Simulation summary

With at 10600 nm, r²SCAN carried to HSE06's gap by Miller's rule, we obtain for K2HgSnSe4 (I-42m, No. 121) a largest d for like polarisations at 10600 nm of 15.12 pm/V, a powder's d at 10600 nm of 11.07 pm/V, a phase-matched d²/n³ at 10600 nm of 1.377 pm²/V² and a largest phase-matched effective d at 10600 nm of 3.79 pm/V.